Calculated properties

Within r2SCAN meta-GGA, Al3AuFe in P3m1 is found to have a formation enthalpy of -0.28 eV per atom.

Within r2SCAN meta-GGA, SnPdF6 in Fm-3m is found to have a formation enthalpy of -2.19 eV per atom.

Within r2SCAN meta-GGA, W3B in Pnma (NSP calculation) is found to have a formation enthalpy of -0.10 eV per atom.

Within r2SCAN meta-GGA, SnHf5C3S in R3m is found to have a formation enthalpy of -1.16 eV per atom.

Within r2SCAN meta-GGA, Nb2LiCsO6 in P-3 is found to have a formation enthalpy of -2.73 eV per atom.

Within r2SCAN+rVV10, AlGaAg2Te4 in I-4 is found to have a formation enthalpy of -0.35 eV per atom.

Within r2SCAN+rVV10, Na3SbTe4 in P-43m is found to have a formation enthalpy of -0.52 eV per atom.

Within r2SCAN meta-GGA, MgLi2S2 in Cm is found to have a formation enthalpy of -1.53 eV per atom.

AlMnZr in Imma was studied in r2SCAN meta-GGA, where its formation enthalpy equals -0.42 eV per atom.

Within r2SCAN meta-GGA, VScSi in P-62m is found to have a formation enthalpy of -0.58 eV per atom.

ScLi3O3 in P-31m was studied in r2SCAN meta-GGA, where its formation enthalpy equals -2.60 eV per atom.

Within r2SCAN meta-GGA, VNbCN in R3m is found to have a formation enthalpy of -0.86 eV per atom.

Al2HfO4Cl2 in I4/mmm was studied in r2SCAN meta-GGA, where its formation enthalpy equals -2.90 eV per atom.

Ta2BaO6 in P4/mmm was studied in r2SCAN meta-GGA, where its formation enthalpy equals -3.23 eV per atom.

Measurements on Ca2Fe2O5 (Pnma) find a formation enthalpy of -511.3 kcal/mol (298 K). Ca2Fe2O5 in P4/mmm was studied in r2SCAN+U, where its formation enthalpy equals -2.36 eV per atom.

NiLuO3 perovskite in P2_1/c was studied in HSE06 hybrid DFT, where its formation enthalpy equals -2.37 eV per atom.

Os3ReY2 in P6_3/mmc (NSP calculation) was studied in DFT (PBE), where its formation enthalpy equals -0.28 eV per atom.

Within r2SCAN+rVV10, Re3CsTe3 in P6_3/m is found to have a formation enthalpy of -0.15 eV per atom.

Within r2SCAN meta-GGA, Sc5K4S10 in C2/m is found to have a formation enthalpy of -1.96 eV per atom.

Within r2SCAN0, elpasolite ScNaK2F6 in Fm-3m is found to have a formation enthalpy of -3.66 eV per atom.

ZnGa2SiSb4 in I-4 was studied in HSE06+D3, where its formation enthalpy equals -0.07 eV per atom.

FeCrSiO5 in C2/c was studied in PBE+U, where its formation enthalpy equals -2.39 eV per atom.

As measured, ScN (Fm-3m) has a formation enthalpy of -75 kcal/mol (298 K). Within DFT (PBE), ScN in Cmcm is found to have a formation enthalpy of -1.57 eV per atom.

Ag2GdCaGe2 in P3m1 was studied in DFT (PBE), where its formation enthalpy equals -0.53 eV per atom.

Within r2SCAN+rVV10, RbPCl6 in R-3m is found to have a formation enthalpy of -1.16 eV per atom.

Within r2SCAN+rVV10, ScZnCsSe3 in Cmcm is found to have a formation enthalpy of -1.56 eV per atom.

Within HSE06 hybrid DFT, Li3Lu4AuO8 in Pm is found to have a formation enthalpy of -2.77 eV per atom.

Within r2SCAN meta-GGA, ZnCu2KH5 in I4/mcm is found to have a formation enthalpy of 0.12 eV per atom.

Within optB86b-vdW, Pd2TeCl2 in Imm2 is found to have a formation enthalpy of -0.42 eV per atom.

La2Ti2Ge2O11 in Cm was studied in r2SCAN meta-GGA, where its formation enthalpy equals -2.94 eV per atom.

Ag2SiF6 in Fm-3m was studied in HSE06 hybrid DFT, where its formation enthalpy equals -2.38 eV per atom.

AuBe2 in P-62m was studied in r2SCAN meta-GGA, where its formation enthalpy equals 0.01 eV per atom.